Calculated properties

CdSc2S4 [Fd-3m] by r2SCAN shifted to the HSE06 gap => absorption coefficient at 589 nm from direct transitions 0.88 per μm, photovoltaic efficiency limit of a 0.5 μm film from direct optical transitions 15.7 %
CrRuPt₂ [P4/mmm] by r2SCAN => resistivity–mean free path product along the worst axis 7.49 ×10⁻¹⁶ Ω m², transport spin polarization 16 %
Ba₂VBr₆ [P2₁/c] by r2SCAN+U+rVV10 => formation enthalpy -2.1 eV per atom
rubidium lead trichloride [R-3] by r2SCAN+rVV10 => mean atomic volume 35 Å³ per atom